Calculated properties

Task: estimate the r2SCAN+rVV10 shifted to the HSE06 gap result for C12H12F3NO3S in P1.
Answer: absorption threshold for vertical transitions at α = 1 μm⁻¹ 5.02 eV, theoretical absorption threshold measured from the band-gap energy 0.00 eV, absorption threshold for vertical transitions at α = 10 μm⁻¹ 5.02 eV, α_dir(589 nm) 0.00 per μm and limiting efficiency of a 0.5-micrometre-thick solar cell based on the direct absorption spectrum 0.0 %

Q: What does DFT (r2SCAN) give for LaRh2Sn in Pmmn, #59?
A: The worst-axis resistivity scaling figure of merit ρ_0 × λ is 85.1 ×10⁻¹⁶ Ω m².

Task: estimate the DFT (r2SCAN) result for Au2BiCa in Amm2, #38.
Answer: unscreened free-carrier plasma energy ħω_p 5.47 eV, minimum unscreened plasma energy over polarizations 4.89 eV, lowest bulk plasmon energy 11.16 eV, localised surface plasmon Q factor (−ε_1/ε_2) for 633 nm light 0.34, solar absorptance α_s (opaque) 32 % and T_vis of a 10 nm film 23 %

Task: estimate the DFT (r2SCAN) result for CrSi3V4 in I4/mcm, #140.
Answer: minimum Cr–Cr interatomic distance 2.34 Å, minimum Si–Si interatomic distance 2.34 Å, shortest Cr–Si bond length 2.46 Å and shortest V–Si bond length 2.47 Å

Q: What does r2SCAN+rVV10 give for FrMgP in P4/nmm, #129?
A: The m_n* parallel to the (001) plane is 0.27 m₀ and the effective mass of electrons along the crystallographic c axis is 0.52 m₀.

Q: What does r2SCAN+rVV10 give for LiNaSe2Sn in C2/m, #12?
A: The E_form is -0.94 eV per atom.

Task: estimate the DFT (r2SCAN) result for FePt4CuGa2 in P4/mmm.
Answer: average net Bader charge per Fe atom 0.88 e, average net Bader charge per Pt atom -0.74 e, average net Bader charge per Cu atom 0.37 e and average net Bader charge per Ga atom 0.85 e

Task: estimate the DFT (r2SCAN) result for GaNbPd6 in P4/mmm, #123.
Answer: plasma frequency 2.45 eV, rms band velocity at the Fermi level 4.21 ×10⁵ m/s, resistivity–mean free path product (ρλ) 38.7 ×10⁻¹⁶ Ω m², smallest principal plasma frequency 2.40 eV, maximum Drude plasma frequency 2.47 eV and product of resistivity and electron mean free path along the most favourable axis 38.1 ×10⁻¹⁶ Ω m²

Task: estimate the DFT (r2SCAN) result for AsCdCeO in P4/nmm, #129.
Answer: As 4s orbital occupancy per atom 1.7, occupied As 4s band centre relative to the VBM -11.24 eV, As 4p orbital occupancy per atom 4.3, occupied As 4p band centre relative to the VBM -2.96 eV, O 2p orbital occupancy per atom 4.7 and occupied O 2p band centre relative to the VBM -4.61 eV

Q: What does r2SCAN+rVV10 give for BaBr8CdPb2 in P2/m, #10?
A: The E_above_hull is 81 meV atom⁻¹, the cohesive energy is 3.15 eV per atom, the density ρ is 5.07 g cm⁻³ and the SOC-corrected formation energy is -1.298 eV per atom.

Task: estimate the DFT (r2SCAN) result for BiIn2O8Sb in Cmmm, #65.
Answer: shortest Sb–O bond length 1.96 Å, shortest Bi–O bond length 2.04 Å and shortest In–O bond length 2.12 Å

Task: estimate the r2SCAN+rVV10 result for vacancy-ordered double perovskite cesium tin(IV) chloride.
Answer: average volume of cesium atoms by Bader partitioning 35.8 Å³, average volume of tin atoms by Bader partitioning 12.3 Å³ and average volume of chlorine atoms by Bader partitioning 31.1 Å³